Computed values

When monoclinic ordered Ta₀.₇₅Nb₀.₂₅C (space group C2/m) (-0.8% uniaxial strain along [010]) is calculated with r2SCAN meta-GGA, the longest Ta bond length in the first coordination shell is 2.237 angstrom and the average transverse strain is 0.190 %.
When orthorhombic ordered Ta₀.₅Nb₀.₅MoNi₆ (space group Pmm2) (-2.25% biaxial strain in the (001) plane) is calculated with DFT-LDA, the longest Ta bond length in the first coordination shell is 2.589 angstrom and the strain perpendicular to the (001) plane is 2.089 %.
When orthorhombic TaVNbCN₂ (space group Amm2) (-3% biaxial strain in the (010) plane) is calculated with r2SCAN meta-GGA, the longest Ta bond length in the first coordination shell is 2.155 angstrom and the strain perpendicular to the (010) plane is 2.235 %.
When orthorhombic tantala (space group Cmmm) (+1% biaxial strain in the (100) plane) is calculated with DFT (PBEsol), the longest Ta bond length in the first coordination shell is 2.215 angstrom and the strain perpendicular to the (100) plane is -0.695 %.
When orthorhombic TaRuRhCo (space group Pmmm) is calculated with DFT (PBEsol), the longest Ta bond length in the first coordination shell is 2.680 angstrom.
When monoclinic TaVP₂ (space group C2) (+1% biaxial strain in the (001) plane) is calculated with r2SCAN meta-GGA, the longest Ta bond length in the first coordination shell is 2.542 angstrom and the strain perpendicular to the (001) plane is -0.431 %.
We ran r2SCAN meta-GGA on TiTaVSi6 (space group P2) (+3% uniaxial strain along [010]) and found that its longest Ta bond length in the first coordination shell is 2.714 angstrom and its average transverse strain is -0.397 %.
When monoclinic HfTaSi₂O₈ (space group C2/m) (-0.75% biaxial strain in the (100) plane) is calculated with r²SCAN+D3(BJ), the longest Ta bond length in the first coordination shell is 2.050 angstrom and the strain perpendicular to the (100) plane is 0.837 %.
We ran DFT (PBEsol) on monoclinic HfTa₂Nb₃C₆ (space group Cm) (+1.5% biaxial strain in the (100) plane) and found that its longest Ta bond length in the first coordination shell is 2.255 angstrom and its strain perpendicular to the (100) plane is -1.044 %.
We ran DFT (PBE) on orthorhombic Ta₂ZnSn (space group Pmmm) and found that its longest Ta bond length in the first coordination shell is 3.005 angstrom.
When orthorhombic Ta₂NbPS₁₀ (space group Pmm2) is calculated with DFT (PBEsol) (remark: doubtful: the cell's symmetry or starting geometry may have kept it from a lower structure), the longest Ta bond length in the first coordination shell is 2.665 angstrom.
When orthorhombic TaPtAl₂ (space group Pmc2₁) (+1% uniaxial strain along [001]) is calculated with DFT (PBEsol), the longest Ta bond length in the first coordination shell is 2.959 angstrom and the average transverse strain is -0.328 %.
We ran DFT (PBEsol) on M'-YTaO4 (space group P2/c) (+0.5% biaxial strain in the (100) plane) and found that its longest Ta bond length in the first coordination shell is 2.196 angstrom and its strain perpendicular to the (100) plane is -0.340 %.
We ran DFT (PBEsol) on orthorhombic Ta₂CrC₃ (space group Immm) (-1% biaxial strain in the (001) plane) and found that its longest Ta bond length in the first coordination shell is 2.231 angstrom and its strain perpendicular to the (001) plane is 0.721 %.
When Ti2TaNi2PdGe3 (space group Amm2) (-0.75% biaxial strain in the (001) plane) is calculated with DFT (PBEsol), the longest Ta bond length in the first coordination shell is 3.274 angstrom and the strain perpendicular to the (001) plane is 0.719 %.
We ran DFT (PBEsol) on monoclinic TaVMoO₈ (space group Cm) (-0.75% biaxial strain in the (010) plane) and found that its longest Ta bond length in the first coordination shell is 2.073 angstrom and its strain perpendicular to the (010) plane is 0.411 %.
We ran DFT (PBEsol) on orthorhombic Cs₂AgTaS₄ (space group Fddd) (+3% uniaxial strain along [001]) and found that its longest Ta bond length in the first coordination shell is 2.290 angstrom and its average transverse strain is -0.633 %.
When orthorhombic TaRe (space group Cmmm) (-0.5% uniaxial strain along [010]) is calculated with DFT-LDA, the longest Ta bond length in the first coordination shell is 2.740 angstrom and the average transverse strain is 0.144 %.
When orthorhombic ordered Nb₀.₅Ta₀.₅Si (space group Pmm2) (-1% uniaxial strain along [001]) is calculated with DFT (PBEsol), the longest Ta bond length in the first coordination shell is 3.248 angstrom and the average transverse strain is 0.265 %.
We ran r²SCAN+D3(BJ) on orthorhombic TaMo₃S₈ (space group Pmm2) (-1.6% uniaxial strain along [001]) and found that its longest Ta bond length in the first coordination shell is 2.431 angstrom and its average transverse strain is 0.312 %.
When TaVO5 (space group P21/m) (+1% uniaxial strain along [100]) is calculated with DFT (PBEsol), the longest Ta bond length in the first coordination shell is 2.221 angstrom and the average transverse strain is -0.170 %.
We ran PBE+D3(BJ) on SbTaCl8 (space group Cmmm) (at 2 GPa) and found that its longest Ta bond length in the first coordination shell is 2.378 angstrom and its change in cell volume is -9.215 %.
When TaWMo2S8 (space group Imm2) (+3.6% biaxial strain in the (010) plane) is calculated with r²SCAN+D3(BJ), the longest Ta bond length in the first coordination shell is 2.481 angstrom and the strain perpendicular to the (010) plane is -1.030 %.
When monoclinic ordered Ta₀.₅Nb₀.₅Mo (space group P2/m) (+2.4% uniaxial strain along [100]) is calculated with DFT (PBEsol), the longest Ta bond length in the first coordination shell is 2.869 angstrom and the average transverse strain is -0.885 %.